Formula, Space group, Case, Functional, Remark, Base-10 logarithm of the number of vacancies per host atom needed to bind half of the carbon atoms at 100 °C, Base-10 logarithm of the number of vacancies per host atom needed to bind half of the carbon atoms at 400 °C, Base-10 logarithm of the number of vacancies per host atom needed to bind half of the carbon atoms at 800 °C
cubic Au, Fm-3m, C–vacancy complex, RPBE on rescaled r2SCAN geometries, not checked against measurements, -3.2, -2.1, -1.6
trigonal Ni2Al3, P-3m1, "one C atom captured by the Al monovacancy, minimum-energy site among the crystallographically distinct Al positions", r2SCAN+rVV10 on rescaled r2SCAN geometries, not checked against measurements, -24.2, -13.6, -8.8
hexagonal HfB2, P6/mmm, one C atom captured by the B monovacancy, r2SCAN+rVV10 on rescaled r2SCAN geometries, not checked against measurements, -85.2, -47.3, -29.8
hexagonal TaB2, P6/mmm, one C atom captured by the Ta monovacancy, r2SCAN+rVV10 on rescaled r2SCAN geometries, "not checked against measurements; the real crystal is probably full of vacancies, unlike this ideal one", -15.4, -9.1, -6.1
TaN, P-62m, C trapped at a vacancy of N, r2SCAN+rVV10 on rescaled r2SCAN geometries, "not checked against measurements; the lowest interstitial has a host atom off its site, which may take a high barrier to reach; in the undisturbed crystal it would dissolve less, bind to vacancies much more strongly and perhaps move faster", -60.0, -33.0, -20.4
tetragonal Ru2Al3, I4/mmm, "one C atom captured by the Al monovacancy, minimum-energy site among the crystallographically distinct Al positions", PBEsol on rescaled r2SCAN geometries, not checked against measurements, -31.1, -17.5, -11.2